{"formula": "copper(I) aluminate (CuAlO2)", "sg": "I-42d, tetragonal", "xc": "r2SCAN", "formation energy per atom [eV atom⁻¹]": -2.08}
{"formula": "CsKAuP", "sg": "P2_1/m, monoclinic", "case": "under 2 GPa", "xc": "r2SCAN", "remark": "without LO-TO splitting", "ω_max(Γ) [cm-1]": 325}